First-principles data

We ran PET-OMat-S (machine-learned potential) on PbHf₂SiO₈ in Imm2 and found that its bulk modulus K is 187 GPa.
When In₂GaPSb₂ in I4̄m2 (-2% uniaxial strain along [001]) is calculated with r2SCAN meta-GGA (remark: doubtful: the gap is so narrow that the bands may be crossed or inverted), the calculated smallest direct gap is 0.098 eV.
We ran PBE+D3(BJ) on ReSSe in P6₃mc and found that its second-order elastic constant C33 is 65.60 GPa and its second-order elastic constant C44 is 19.86 GPa.
When CaCdC₂O₆ in R3̄ is calculated with DFT (PBEsol), the calculated smallest direct gap is 4.336 eV.